First-principles data

When C18H20N8O2Pt (P-1) is calculated with r²SCAN+rVV10, the electron density-of-states effective mass is 5.1 m_0, the effective conduction band density of states (300 K) is 2.9e+20 cm⁻³, the energy of the next conduction band above the lowest one is 1.18 eV, the effective hole mass is 4.7 m_0, the m*_DOS,h is 7.3 m_0 and the 300 K effective density of valence-band states NV is 4.9e+20 cm⁻³.
We ran DFT (r2SCAN) on Au3SiP7 (P2_1/m) and found that its density of states at the Fermi level with spin-orbit coupling is 0.02 per eV per atom.
When Ti2Co2BiSb (Pm) is calculated with DFT (r2SCAN), the V/N is 17.3 Å^3/atom.
We ran r²SCAN shifted to the HSE06 gap on CsPdGaF6 (P312) and found that its n∞ is 1.47, its high-frequency dielectric constant is 2.15, its real part of the complex refractive index at 589 nm is 1.48, its static electronic birefringence is 0.031, its birefringence value (Δn) at λ = 589 nm is 0.035 and its νd is 55.
When the Sr-Ca-Ag compound SrCa2Ag4 (Immm) is calculated with DFT (r2SCAN), the reflectance (λ = 450 nm) is 66 %, the reflectance (λ = 550 nm) is 70 %, the reflectance (λ = 633 nm) is 68 % and the reflectance (λ = 650 nm) is 68 %.
When Cs2KNpF6 (cesium potassium neptunium fluoride) (R-3m) is calculated with DFT (r2SCAN), the total magnetic moment per atom is 0.40 Bohr magnetons per atom.
When ZrP2 (Pnma) is calculated with DFT (r2SCAN), the ρλ along the worst axis is 96.8 ×10⁻¹⁶ Ω m².
When CdZnAsBr (R3m) is calculated with r²SCAN+rVV10, the αs (opaque sample) is 76 %, the VLT (10 nm film) is 68 %, the bandwidth of hyperbolic dispersion is 0.00 eV and the avg. Im ε_inter for λ from 800 to 2500 nm is 0.54.